lanthanum fluoride molybdate [No. 12], (110) surface, half a layer of O termination above half a layer of O and Mo; r²SCAN; surface energy γ: 0.6 J/m^2
Cd2GeP4 [No. 62], (001) surface, 2 P termination above 2 Cd; r²SCAN; surface energy γ: 0.5 J/m^2
rubidium pentasulfide [No. 19], (001) surface, Rb termination above S; r2SCAN+rVV10; surface energy γ: 0.3 J/m^2
O1-nickel dioxide, (0001) surface, O termination above Ni; r2SCAN+U+rVV10; surface energy γ: 0.2 J/m^2
chalcopyrite-type BeP2Si, (001) surface, half a layer of P termination above BeSi; r²SCAN; surface energy γ: 1.5 J/m^2
Mn2O5Sr2 [No. 55], (110) surface, MnO termination above Sr; r2SCAN+U; surface energy γ: 1.3 J/m^2
O12Y4Zr3 [No. 2], (031) surface, ZrO2 termination above Y4ZrO8; r²SCAN; surface energy γ: 1.4 J/m^2
Heusler Pd2MnGe [Fm-3m], (111) surface, ending in half a plane of Ge over Pd; r²SCAN; surface energy γ: 1.3 J/m^2
N3Ti4 [No. 65], (201) surface, N3Ti4 termination above N3Ti4; r²SCAN; surface energy γ: 1.7 J/m^2
η-manganese(II) nitride, (110) surface, Mn3N2 termination above Mn3N2; r²SCAN; surface energy γ: 1.0 J/m^2
Ca2ZnAsN [P21/m], (100) surface, ending in CaN over Ca; r²SCAN; surface energy γ: 0.8 J/m^2
AgFSrTe [No. 129], (100) surface, AgFSrTe termination above AgFSrTe; r²SCAN; surface energy γ: 0.6 J/m^2
NdFe3(BO3)4 [R32], (01-12) surface, ending in half a plane of O over FeB, half a plane of O and O; r2SCAN+U; surface energy γ: 1.1 J/m^2
monoclinic Bi2Pd, (100) surface, Bi termination above Bi and Pd; r²SCAN; surface energy γ: 0.3 J/m^2
Y6Si2TeSe3 [C2/m], (001) surface, ending in half a plane of Te over Y; r2SCAN+rVV10; surface energy γ: 1.1 J/m^2
yttrium oxynitrate [No. 54], (010) surface, O termination above N; r2SCAN+rVV10; surface energy γ: 0.2 J/m^2
copper hydrogen phosphate [No. 148], (10-11) surface, CuHO2 termination above O and O; r²SCAN; surface energy γ: 0.6 J/m^2
BiMg2O6V [No. 62], (301) surface, half a layer of O termination above half a layer of O and Mg; r²SCAN; surface energy γ: 0.8 J/m^2
Ho2InNi2 [No. 65], (110) surface, Ho termination above Ni; r²SCAN; surface energy γ: 1.5 J/m^2
C4H6O7Sr [No. 4], (10-1) surface, H (out of CH) termination above 2 O, H, H, O, C, C (out of CH) and H; r2SCAN+rVV10; surface energy γ: 0.4 J/m^2
BaO4Sr2Zn [No. 63], (001) surface, half a layer of BaZnO termination above O; r²SCAN; surface energy γ: 1.0 J/m^2
Ru2Si [No. 12], (20-1) surface, RuSi termination above Ru; r²SCAN; surface energy γ: 2.1 J/m^2
YbAu4 [I4/m], (110) surface, ending in Au over Au and Yb; r²SCAN; surface energy γ: 1.0 J/m^2
C18H16CdN14O2 [No. 2], (2-10) surface, H termination above H3N; r2SCAN+rVV10; surface energy γ: 0.2 J/m^2